Simulation summary

r²SCAN run on tetragonal F1 O10 Rb2 Sc1 Si4 [I4/m, no. 87] finished: one-dimensional rms displacement of Rb atoms at 298 K = 0.112 Å, one-dimensional rms displacement of Sc atoms at 298 K = 0.070 Å, one-dimensional rms displacement of Si atoms at 298 K = 0.072 Å, one-dimensional rms displacement of O atoms at 298 K = 0.109 Å, one-dimensional rms displacement of F atoms at 298 K = 0.124 Å
r²SCAN run on AlCmO3 [R-3c] finished: one-dimensional rms displacement of Al atoms at 298 K = 0.057 Å, root-mean-square displacement of Cm along one axis at 298 K = 0.068 Å, one-dimensional rms displacement of O atoms at 298 K = 0.078 Å
r²SCAN run on triclinic Cu1 Nb2 O6 [P1̄, no. 2] finished: one-dimensional rms displacement of Cu atoms at 298 K = 0.092 Å, one-dimensional rms displacement of Nb atoms at 298 K = 0.064 Å, one-dimensional rms displacement of O atoms at 298 K = 0.090 Å
r²SCAN run on LaGaOSe2 [Pca21] finished: one-dimensional rms displacement of La atoms at 298 K = 0.080 Å, one-dimensional rms displacement of Ga atoms at 298 K = 0.099 Å, one-dimensional rms displacement of O atoms at 298 K = 0.088 Å, one-dimensional rms displacement of Se atoms at 298 K = 0.098 Å
r²SCAN run on monoclinic Se4 V2 Zr1 [Cm, no. 8] finished: one-dimensional rms displacement of Zr atoms at 298 K = 0.081 Å, one-dimensional rms displacement of V atoms at 298 K = 0.086 Å, one-dimensional rms displacement of Se atoms at 298 K = 0.082 Å
r²SCAN run on monoclinic Ba3 Cu2 O10 Pt1 Y2 [C2/m, no. 12] finished: one-dimensional rms displacement of Ba atoms at 298 K = 0.087 Å, one-dimensional rms displacement of Y atoms at 298 K = 0.066 Å, one-dimensional rms displacement of Cu atoms at 298 K = 0.073 Å, one-dimensional rms displacement of Pt atoms at 298 K = 0.057 Å, one-dimensional rms displacement of O atoms at 298 K = 0.087 Å
r2SCAN+rVV10 run on BaSr4S5 [Immm] finished: one-dimensional rms displacement of Ba atoms at 298 K = 0.090 Å, one-dimensional rms displacement of Sr atoms at 298 K = 0.092 Å, one-dimensional rms displacement of S atoms at 298 K = 0.095 Å
r2SCAN+rVV10 run on tetragonal Al2 Ba1 S4 [P4/nbm, no. 125] finished: one-dimensional rms displacement of Ba atoms at 298 K = 0.114 Å, one-dimensional rms displacement of Al atoms at 298 K = 0.099 Å, one-dimensional rms displacement of S atoms at 298 K = 0.105 Å
r²SCAN run on Dy2SnS5 [Pbam] finished: one-dimensional rms displacement of Dy atoms at 298 K = 0.082 Å, one-dimensional rms displacement of Sn atoms at 298 K = 0.079 Å, one-dimensional rms displacement of S atoms at 298 K = 0.082 Å
r2SCAN+rVV10 run on orthorhombic Ba4 Cd3 Gd2 S10 [Cmc2₁, no. 36] finished: one-dimensional rms displacement of Ba atoms at 298 K = 0.104 Å, one-dimensional rms displacement of Gd atoms at 298 K = 0.093 Å, one-dimensional rms displacement of Cd atoms at 298 K = 0.124 Å, one-dimensional rms displacement of S atoms at 298 K = 0.103 Å
r2SCAN+U run on tetragonal Cr2 O5 V1 [I4₁/amd, no. 141] finished: one-dimensional rms displacement of Cr atoms at 298 K = 0.062 Å, one-dimensional rms displacement of V atoms at 298 K = 0.058 Å, one-dimensional rms displacement of O atoms at 298 K = 0.082 Å
r²SCAN run on RbNdP4O12 [C2/c] finished: one-dimensional rms displacement of Rb atoms at 298 K = 0.168 Å, one-dimensional rms displacement of Nd atoms at 298 K = 0.078 Å, one-dimensional rms displacement of P atoms at 298 K = 0.084 Å, one-dimensional rms displacement of O atoms at 298 K = 0.111 Å
r²SCAN run on tetragonal Au1 Mn2 [I4/mmm, no. 139] finished: one-dimensional rms displacement of Mn atoms at 298 K = 0.082 Å, one-dimensional rms displacement of Au atoms at 298 K = 0.083 Å
r2SCAN+U run on maricite NaFePO₄ finished: one-dimensional rms displacement of Na atoms at 298 K = 0.113 Å, one-dimensional rms displacement of Fe atoms at 298 K = 0.081 Å, one-dimensional rms displacement of P atoms at 298 K = 0.069 Å, one-dimensional rms displacement of O atoms at 298 K = 0.090 Å
r²SCAN run on orthorhombic O6 Pd3 Sr1 [Cmmm, no. 65] finished: one-dimensional rms displacement of Sr atoms at 298 K = 0.078 Å, one-dimensional rms displacement of Pd atoms at 298 K = 0.056 Å, one-dimensional rms displacement of O atoms at 298 K = 0.072 Å
r2SCAN+rVV10 run on monoclinic N2 O6 Pt1 [P2₁/c, no. 14] finished: one-dimensional rms displacement of Pt atoms at 298 K = 0.093 Å, one-dimensional rms displacement of N atoms at 298 K = 0.103 Å, one-dimensional rms displacement of O atoms at 298 K = 0.122 Å
r²SCAN run on cubic Al1 Fe1 Ir1 Ti1 [F4̄3m, no. 216] finished: one-dimensional rms displacement of Ti atoms at 298 K = 0.054 Å, one-dimensional rms displacement of Fe atoms at 298 K = 0.056 Å, one-dimensional rms displacement of Ir atoms at 298 K = 0.049 Å, one-dimensional rms displacement of Al atoms at 298 K = 0.061 Å
r2SCAN+U run on beta-VO(SO4) [Pnma] finished: one-dimensional rms displacement of V atoms at 298 K = 0.071 Å, one-dimensional rms displacement of S atoms at 298 K = 0.070 Å, one-dimensional rms displacement of O atoms at 298 K = 0.103 Å
r²SCAN run on orthorhombic Ho2 S3 [Pnma, no. 62] finished: one-dimensional rms displacement of Ho atoms at 298 K = 0.078 Å, one-dimensional rms displacement of S atoms at 298 K = 0.081 Å
r2SCAN+rVV10 run on In2Te5(I) [Cc] finished: one-dimensional rms displacement of In atoms at 298 K = 0.164 Å, one-dimensional rms displacement of Te atoms at 298 K = 0.155 Å
r2SCAN+rVV10 run on monoclinic Cl1 In1 O3 Te1 [P2₁/c, no. 14] finished: one-dimensional rms displacement of In atoms at 298 K = 0.089 Å, one-dimensional rms displacement of Te atoms at 298 K = 0.082 Å, one-dimensional rms displacement of Cl atoms at 298 K = 0.118 Å, one-dimensional rms displacement of O atoms at 298 K = 0.102 Å
r²SCAN run on TiIrZnAl [F-43m] finished: one-dimensional rms displacement of Ti atoms at 298 K = 0.071 Å, one-dimensional rms displacement of Ir atoms at 298 K = 0.073 Å, one-dimensional rms displacement of Zn atoms at 298 K = 0.101 Å, one-dimensional rms displacement of Al atoms at 298 K = 0.080 Å
r²SCAN run on trigonal C1 Nb10 Si6 [P3̄1m, no. 162] finished: one-dimensional rms displacement of Nb atoms at 298 K = 0.056 Å, one-dimensional rms displacement of Si atoms at 298 K = 0.066 Å, one-dimensional rms displacement of C atoms at 298 K = 0.065 Å
r2SCAN+U run on triclinic Nd1 O3 V1 [P1̄, no. 2] finished: one-dimensional rms displacement of Nd atoms at 298 K = 0.068 Å, one-dimensional rms displacement of V atoms at 298 K = 0.056 Å, one-dimensional rms displacement of O atoms at 298 K = 0.076 Å
r²SCAN run on pyrite FeS₂ finished: one-dimensional rms displacement of Fe atoms at 298 K = 0.050 Å, one-dimensional rms displacement of S atoms at 298 K = 0.055 Å
r2SCAN+rVV10 run on monoclinic Cl8 Hg2 Pd1 Rb2 [C2/m, no. 12] finished: one-dimensional rms displacement of Rb atoms at 298 K = 0.161 Å, one-dimensional rms displacement of Hg atoms at 298 K = 0.173 Å, one-dimensional rms displacement of Pd atoms at 298 K = 0.125 Å, one-dimensional rms displacement of Cl atoms at 298 K = 0.167 Å
r²SCAN run on rhombohedral Ag4 P10 Sn1 [R3m, no. 160] finished: one-dimensional rms displacement of Ag atoms at 298 K = 0.110 Å, one-dimensional rms displacement of Sn atoms at 298 K = 0.095 Å, one-dimensional rms displacement of P atoms at 298 K = 0.088 Å
r²SCAN run on monoclinic B3 Be2 K1 O7 [C2/c, no. 15] finished: one-dimensional rms displacement of K atoms at 298 K = 0.116 Å, one-dimensional rms displacement of Be atoms at 298 K = 0.084 Å, one-dimensional rms displacement of B atoms at 298 K = 0.087 Å, one-dimensional rms displacement of O atoms at 298 K = 0.099 Å
r²SCAN run on trigonal N2 S1 Th2 [P3̄m1, no. 164] finished: one-dimensional rms displacement of Th atoms at 298 K = 0.060 Å, one-dimensional rms displacement of N atoms at 298 K = 0.075 Å, one-dimensional rms displacement of S atoms at 298 K = 0.081 Å
r²SCAN run on rhombohedral Hf7 O16 Sr2 [R3̄, no. 148] finished: one-dimensional rms displacement of Sr atoms at 298 K = 0.070 Å, one-dimensional rms displacement of Hf atoms at 298 K = 0.055 Å, one-dimensional rms displacement of O atoms at 298 K = 0.072 Å
r²SCAN run on tetragonal Eu1 Ge4 In2 Ir4 [I4̄2m, no. 121] finished: one-dimensional rms displacement of Eu atoms at 298 K = 0.095 Å, one-dimensional rms displacement of Ir atoms at 298 K = 0.062 Å, one-dimensional rms displacement of In atoms at 298 K = 0.085 Å, one-dimensional rms displacement of Ge atoms at 298 K = 0.073 Å
r²SCAN run on tetragonal Ge1 P2 Zn1 [P4̄m2, no. 115] finished: one-dimensional rms displacement of Zn atoms at 298 K = 0.092 Å, one-dimensional rms displacement of Ge atoms at 298 K = 0.078 Å, one-dimensional rms displacement of P atoms at 298 K = 0.080 Å